As₂SeSCl₂ [Pm]
functional: vdW-DF3-opt2
remark: doubtful: the cell and its end members may not have kept one structure
ΔE_mix vs. P21/m AsSCl and P21/m AsSeCl: 1.730 meV/atom